{"formula": "Ba₂Mn₂P₂O", "sg": "P6₃/mmc, #194", "xc": "r²SCAN+rVV10", "volume [Å³/atom]": 23}
{"formula": "CaSnGeO₅", "sg": "C2/c, #15", "xc": "r²SCAN", "electronic permittivity by r2SCAN": 3.45}
{"formula": "Cd3Ti2O7", "sg": "Cmc21", "xc": "r²SCAN+rVV10", "magnetic moment [μB/atom]": 0.0}
{"formula": "SmPd2Ge", "sg": "Pnma", "xc": "r²SCAN", "mean ε2 of the transitions between bands from 800 to 2500 nm": 31.6, "mean absorption of a small sphere in water from 700 to 1350 nm [μm² per μm³]": 4.6, "mean absorption of a small sphere in water from 400 to 700 nm [μm² per μm³]": 16.4}
{"formula": "La₃O₃Se(11-26) surface", "sg": "R-3, #148", "xc": "r²SCAN", "surface energy [J/m2]": 0.8}
{"formula": "Li2BeSiO4", "sg": "C2221", "xc": "r²SCAN", "magnetic moment [μB/atom]": 0.0}
{"formula": "gamma-BaAlF5", "sg": "P21", "case": "(010) surface", "xc": "r²SCAN+rVV10", "surface energy [J/m2]": 0.6}
{"formula": "CsLaSe₂", "sg": "R-3m, #166", "xc": "Boltzmann equation in r²SCAN", "share of the lattice thermal conductivity that is tunnelling between modes at 300 K by the Boltzmann equation in r2SCAN [%]": 2.86, "ratio of the best direction's lattice thermal conductivity to the worst's at 300 K by the Boltzmann equation in r2SCAN": 1.67, "lattice thermal conductivity in its worst direction at 300 K by the Boltzmann equation in r2SCAN [W/(m K)]": 1.42, "mean width of the phonons, as a share of their frequency, in r2SCAN at 300 K [%]": 2.1, "mean lattice thermal conductivity in r2SCAN at 300 K [W/(m K)]": 2.06}
{"formula": "HfNb₂Mo", "sg": "Immm, #71", "xc": "r²SCAN", "magnetic moment [μB/atom]": 0.0}
{"formula": "BaSi(010) surface", "sg": "Cmcm, #63", "xc": "r²SCAN+rVV10", "surface energy [J/m2]": 0.4}
{"formula": "BiNiSe(100) surface", "sg": "P2₁3, #198", "case": "no spin", "xc": "r²SCAN+rVV10", "work function [eV]": 4.5}
{"formula": "CdAlBiTe", "sg": "Pmn2₁, #31", "case": "temperature: 300", "xc": "Boltzmann equation in the hybrid HSE06", "mean lattice thermal conductivity in HSE06 at 300 K [W/(m K)]": 5.13, "lattice thermal conductivity in its worst direction at 300 K by the Boltzmann equation in HSE06 [W/(m K)]": 4.48, "ratio of the best direction's lattice thermal conductivity to the worst's at 300 K by the Boltzmann equation in HSE06": 1.33, "mean width of the phonons, as a share of their frequency, at 300 K by the Boltzmann equation in HSE06 [%]": 1.10, "share of the lattice thermal conductivity that is tunnelling between modes at 300 K by the Boltzmann equation in HSE06 [%]": 0.69}